| crystal | method | remark | activation energy from the adsorbed reactant [eV] |
|---|---|---|---|
| the reaction SiH3SiH* → SiH3* + SiH* on Co/Si-terminated CoSi2(110) | r²SCAN+rVV10//rev-vdW-DF2 | the same calculation in rev-vdW-DF2 missed its lab check; the barrier may be far too high, as the path may not begin at the reactant's lowest pose | 1.16 |